Calculations on Ru2PtCuAl2 (P4/mmm) with PET-MAD-S 1.6 (machine-learned potential) yield a lowest optical phonon at the zone centre (negative if imaginary) of 88.95 cm⁻¹.